Calculated properties

MoBiF6 (R-3, no. 148), lead dopant on a bismuth site, 1/4 substitution | mBEEF (remark: doubtful: it includes the strain energy of another functional's geometry) | ΔE_sub: -0.46 eV